Calculated properties

compound  symmetry  system  functional  result
Ac₂Zr₂O₇  Imma  -  hybrid DFT (HSE06)  formation energy per atom -3.56 eV/atom
pyrochlore Pb₂Gd₂O₇  -  -  DFT (r2SCAN)  site magnetic moment (max.) 6.87 μB; volume magnetization μ0M 0.00 T; lowest energy among non-FM spin configurations, referenced to FM -2 meV per magnetic atom
MgZr₆Ga  Fm3̄m  -  DFT (r2SCAN)  formation energy per atom -0.15 eV/atom
SrCa₁₅YCu₃₁O₆₄  P1  -  r2SCAN+U  volume 11.1 Å3/atom
Al₂SnO₅  Cmcm  -  DFT (r2SCAN)  magnetization M 0.00 μB per atom
Cs2Zn2BeTe4  Ibam  Cu on Zn's site  the study of a defect (r2SCAN, against HSE06's band edges, with one trapped carrier's self-interaction removed)  energy of formation of the defect with the Fermi energy at the gap centre, in the growth limit that favours it -0.02 eV
Ba₂CuTeO₆  I4/mmm  -  r2SCAN+U  ρ 6.85 g/cc; decomposition energy (negative if stable) 7 meV per atom
Co₂AlSi₃  Pn3̄m  -  DFT (r2SCAN)  volume 13.0 Å3/atom